Computed values

r2SCAN predicts that rhombohedral Al2B3N5 (space group R3m) ((0001) plane strained biaxially by -2.25%, remaining dimensions unchanged) has a mean nearest-neighbour distance of 1.607 angstrom, a shortest B–neighbor distance in the first coordination shell of 1.514 angstrom and a maximum distance from B to its first-shell neighbors of 1.661 angstrom. HSE06+D3 predicts that BiSeBr (space group P63mc) (+2.25% biaxial strain in the (0001) plane, other dimensions held) has a mean nearest-neighbour distance of 2.924 angstrom, a shortest Bi–neighbor distance in the first coordination shell of 2.851 angstrom and a maximum distance from Bi to its first-shell neighbors of 3.070 angstrom. PBEsol gives hexagonal Al5Mg (space group P-62m) (constrained to the MgGa5 lattice) a mean nearest-neighbour distance of 2.889 angstrom and an average nearest-neighbor distance at the 12-coordinate Al site of 2.944 angstrom. PBEsol predicts that rhombohedral Mg7S2Se3Te2 (space group R3m) ((0001) plane strained biaxially by +2%, remaining dimensions unchanged) has a mean nearest-neighbour distance of 2.576 angstrom, a shortest Mg–neighbor distance in the first coordination shell of 2.461 angstrom and a maximum distance from Mg to its first-shell neighbors of 2.809 angstrom. r2SCAN predicts that cubic AlMo2W (space group Fm-3m) (constrained to the Ti2WAl lattice) has a mean nearest-neighbour distance of 2.744 angstrom and an average nearest-neighbor distance at the 8-coordinate Mo site of 2.744 angstrom. r2SCAN gives β-Ga2Se3 ((010) plane strained biaxially by +4.5%, remaining dimensions unchanged) a mean nearest-neighbour distance of 2.405 angstrom, a shortest Se–neighbor distance in the first coordination shell of 2.354 angstrom and a maximum distance from Se to its first-shell neighbors of 2.532 angstrom. r2SCAN gives K2Li2Cd2Se3S (space group C2) (on the lattice of Rb2Li2Cd2Se3S) a mean nearest-neighbour distance of 2.801 angstrom and an average nearest-neighbor distance at the 20-coordinate K site of 3.994 angstrom. r2SCAN predicts that trigonal CaIn2Sn2 (space group P-3m1) (constrained to the CaIn2Ge2 lattice) has a mean nearest-neighbour distance of 2.828 angstrom and an average nearest-neighbor distance at the 7-coordinate Sn site of 2.921 angstrom. r2SCAN gives TiNbC2 (space group Pmm2) (on the lattice of WNbC2) a mean nearest-neighbour distance of 2.229 angstrom and an average nearest-neighbor distance at the 6-coordinate Ti site of 2.234 angstrom. HSE06 gives rhombohedral CGaOY (space group R-3m) (constrained to the ScGaCO lattice) a mean nearest-neighbour distance of 2.008 angstrom and an average nearest-neighbor distance at the 6-coordinate Y site of 2.300 angstrom. PBEsol predicts that monoclinic Cr2N3V4 (space group C2) (constrained to the Nb2V4N3 lattice) has a mean nearest-neighbour distance of 2.005 angstrom and an average nearest-neighbor distance at the 3-coordinate Cr site of 2.036 angstrom. r2SCAN gives orthorhombic MoPt4V (space group Pmmm) (constrained to the NbMoPt4 lattice) a mean nearest-neighbour distance of 2.746 angstrom and an average nearest-neighbor distance at the 12-coordinate V site of 2.783 angstrom. r2SCAN predicts that alpha′-Ag3In (space group Pm-3m) (uniaxial ε_[111] = +1%, ε⊥ = 0) has a mean nearest-neighbour distance of 2.962 angstrom, a shortest Ag–neighbor distance in the first coordination shell of 2.962 angstrom and a maximum distance from Ag to its first-shell neighbors of 2.981 angstrom. PBEsol gives Pb2SnSe3 (space group Immm) (on the lattice of Pb2SnS3) a mean nearest-neighbour distance of 2.894 angstrom and an average nearest-neighbor distance at the 6-coordinate Se site of 2.928 angstrom. r2SCAN gives orthorhombic ClLaSe (space group Pnma) (constrained to the LaTeCl lattice) a mean nearest-neighbour distance of 3.074 angstrom and an average nearest-neighbor distance at the 13-coordinate Se site of 3.592 angstrom. HSE06 predicts that tetragonal Al2MnTe4 (space group I-42m) (+2.25% shear deformation between [001] and [110]) has a mean nearest-neighbour distance of 2.654 angstrom, a shortest Te–neighbor distance in the first coordination shell of 2.638 angstrom and a maximum distance from Te to its first-shell neighbors of 2.764 angstrom.